Computed values

[PBEsol] Au₃Ba₂Ge₄Mg (space group P-4m2), Si_Ge (site 1 of 3), 1 in 16: density of states N(E) averaged over approximately EF ± 0.4 eV = 0.369 states/eV per atom
[PBEsol] AlC₃Zr₄ (space group P6₃/mmc), Cᵢ⁰, 48-atom cell: density of states N(E) averaged over approximately EF ± 0.4 eV = 0.270 states/eV per atom
[HSE06] Ag₅Cu₄ (space group I4mm), Va_Ag⁰ (site 4 of 5), 36-atom cell: density of states N(E) averaged over approximately EF ± 0.4 eV = 0.241 states/eV per atom
[HSE06] MnRh₃Ti₄ (space group P4/mmm), Ir_Rh (next to 1 Mn, 5 Rh and 8 Ti), 1 in 12 (remark: doubtful: the cells may differ in a second way, such as a distortion that only some of them made, so their differences needn't come from the stated change): density of states N(E) averaged over approximately EF ± 0.4 eV = 0.365 states/eV per atom
[MS-B86bl] Ti9Ta2Pd16 (space group Fmm2), far pair: density of states N(E) averaged over approximately EF ± 0.4 eV = 0.763 states/eV per atom
[LAK] SrPd2InSi (space group P4/nmm): density of states N(E) averaged over approximately EF ± 0.4 eV = 0.509 states/eV per atom
[PBEsol] CuGePSe (space group R3m): density of states N(E) averaged over approximately EF ± 0.4 eV = 0.214 states/eV per atom
[rVV10] UPS (space group P4/nmm), Sb substituting for S, 25% Sb: density of states N(E) averaged over approximately EF ± 0.4 eV = 1.573 states/eV per atom, spin polarization P close to the Fermi level = 79.68 %, net spin magnetisation per cell = 8.54 Bohr magnetons, highest spin moment of any atom = 2.247 Bohr magnetons
[HISS] CoFe₃Pd₄ (space group I4/mmm) (remark: doubtful: the run may have ended in a false, metastable or unconverged electronic or spin state): density of states N(E) averaged over approximately EF ± 0.4 eV = 0.329 states/eV per atom, spin polarization P close to the Fermi level = -44.53 %, highest spin moment of any atom = 3.523 Bohr magnetons
[r²SCAN] GeSi₇Sn₄ (space group P1), Bi_Sn (site 2 of 4), 1 in 12: density of states N(E) averaged over approximately EF ± 0.4 eV = 0.142 states/eV per atom
[r²SCAN+SOC] Ag₄Au₅Cu (space group P2/m): density of states N(E) averaged over approximately EF ± 0.4 eV = 0.259 states/eV per atom
[vdW-DF-cx] Au₂Cu₄PdSn₅ (space group P3m1): density of states N(E) averaged over approximately EF ± 0.4 eV = 0.412 states/eV per atom
[r²SCAN] La2Pt4Al3Sn (space group P-4m2): density of states N(E) averaged over approximately EF ± 0.4 eV = 0.543 states/eV per atom
[TASK] Co₃Mn₂Ni₃ (space group P4mm): density of states N(E) averaged over approximately EF ± 0.4 eV = 0.813 states/eV per atom, spin polarization P close to the Fermi level = -65.91 %, highest spin moment of any atom = 3.656 Bohr magnetons
[r²SCAN] hexagonal GePd₂ (space group P-62m), Pb_Pd (11-fold site), 8.33% Pb: density of states N(E) averaged over approximately EF ± 0.4 eV = 0.316 states/eV per atom
[r²SCAN] CoMn₃Si₂V₂ (space group R3m), Ga_Co, 1 in 4: density of states N(E) averaged over approximately EF ± 0.4 eV = 0.385 states/eV per atom